We ran PBEsol on Ba2SrTi3O9 (P3m1) (remark: doubtful) and found that its m_h* (harmonic average over directions) is 1.418 mₑ. When Sb4SeTe5 (C2/m) is calculated with PBEsol, the lowest optical-branch frequency at the BZ center (negative for an imaginary mode) is -40.28 cm-1. We ran mBJ on rhombohedral InO3Sb (No. 160) and found that its theoretical VBM–CBM gap is 4.40 eV. When hexagonal HfTe (No. 187) is calculated with HSE12s, the mean density of states in a window of roughly ±0.2 eV centred on E_F is 0.091 states/eV per atom. We ran MACE-MPA-0 (machine-learned potential) on trigonal OSc6 (No. 162) (under 1 GPa pressure) and found that its lowest optical-branch frequency at the BZ center (negative for an imaginary mode) is 145.5 cm-1. We ran DSH+SOC on trigonal La4S3Sb2 (No. 164) and found that its theoretical VBM–CBM gap is 0.65 eV. We ran WC on VIr3 (Pm-3m) and found that its lowest optical-branch frequency at the BZ center (negative for an imaginary mode) is 121.7 cm-1. We ran HSE06 on In3AlP3As (Cm) and found that its mean atomic volume is 24.9 Å³ per atom. When hexagonal AgAuK6O2 (No. 187) is calculated with AM05, the lowest optical-branch frequency at the BZ center (negative for an imaginary mode) is 19.21 cm-1. When rhombohedral O6Pb3Sn (No. 148) (under 1.5 GPa pressure) is calculated with PET-OMat-S (machine-learned potential) (remark: without LO-TO splitting), the highest Γ-point phonon frequency is 616 cm-1. We ran DSH on orthorhombic HgP2 (No. 33) and found that its theoretical VBM–CBM gap is 1.82 eV. We ran PET-OMAD-S (machine-learned potential) on monoclinic AuBr2ClRb4 (No. 10) (remark: without LO-TO splitting) and found that its highest Γ-point phonon frequency is 106 cm-1.